First-principles data

r2SCAN with semicore states predicts that an O atom (bonded to 1 In and 2 Ga at 1.89 to 2.10 Å) in amorphous InGaZnO4 of low density (5.24 g/cm³) (defect-free, quenched sample 7) (remark: such values missed their lab check; a learned potential made the glass) has a quadrupole coupling C_Q of ¹⁷O of 5.72 MHz.